Task: estimate the LC-ωPBE-D3(BJ)/SMD//B3LYP-D4 with no outer waters result for the aqueous conversion of [Fe(C6H6NO6)(H2O)2] (distorted octahedral, sextet, ligand bound by 1 amine N and 3 carboxyl O) to [Fe(C6H6NO6)(H2O)] (trigonal bipyramidal, sextet, ligand bound by 1 amine N and 3 carboxyl O) (balanced by liquid water; ligand, in any protonation state: nitrilotriacetate) (remark: not checked against measurements).
Answer: Gibbs energy change under standard-state conditions at 25 °C 8.4 kJ/mol

Task: estimate the LC-ωPBE-D3(BJ)/SMD//B3LYP-D4 with no outer waters result for the aqueous conversion of [TaOF2(OH)2(H2O)]⁻ (distorted octahedral, singlet) to [TaOF2(OH)2]⁻ (square pyramidal, singlet) (equation balanced using liquid H2O) (remark: not checked against measurements).
Answer: Gibbs energy change under standard-state conditions at 25 °C 4.4 kJ/mol

Task: estimate the r2SCAN-D4/SMD//B3LYP-D4 with no outer waters result for the aqueous conversion of [Co(CH2N5)(OH)(H2O)4]⁺ (octahedral, singlet, ligand bound by 1 ring N) to [Co(CH3N5)(OH)2(H2O)3]⁺ (octahedral, singlet, ligand bound by 1 ring N, protonated at ring N) (balanced by liquid water; ligand, in any protonation state: 5-aminotetrazolate) (remark: not checked against measurements; a structure keeps a stray imaginary mode).
Answer: Gibbs energy change under standard-state conditions at 25 °C -0.5 kJ/mol

Q: What does PBE0-D3(BJ)/SMD//B3LYP-D4 with no outer waters give for the aqueous conversion of [Ce(C4H5O6)(H2O)6]²⁺ (square antiprismatic, doublet, ligand bound by 1 alcohol OH and 1 carboxyl O, protonated at alcohol O, carboxyl O and coordinated alcohol O) to [Ce(C4H5O6)(H2O)8]²⁺ (tricapped trigonal prismatic, doublet, ligand bound by 1 carboxyl O, protonated at alcohol O ×2 and carboxyl O) (balanced by liquid water; ligand, in any protonation state: L-tartrate) (remark: not checked against measurements)?
A: The Gibbs energy change under standard-state conditions at 25 °C is 14.2 kJ/mol.